1. SnP4O12 in C2/c: HSE calculated least direct gap 5.75 eV, calculated band gap with spin-orbit coupling 5.75 eV, calculated least direct gap with spin-orbit coupling 5.75 eV
2. C4H4N4O8 in P-1: r²SCAN+rVV10 calculated least direct gap 3.78 eV